Calculations on potassium on the vanadium site in V<sub>2</sub>N (P-31m) with r²SCAN yield a Bader charge of K of 0.48 e, a magnetic moment of K of 0 μB, a relaxation volume of 10.9 Å³, a shortest K-N distance of 2.26 Å and a shortest K-V distance of 2.64 Å.
With r²SCAN, we obtain for K migration by the vacancy mechanism in Al3Sc (Pm-3m) (on Al's site, paired with a vacancy of Al) a Bader charge of K (in the lowest state) of 0.52 e, a magnetic moment of K (in the lowest state) of 0 μB, a relaxation volume (in the lowest state) of 16.6 Å³, a shortest K-Sc distance (in the lowest state) of 2.74 Å and a shortest K-Al distance (in the lowest state) of 2.82 Å.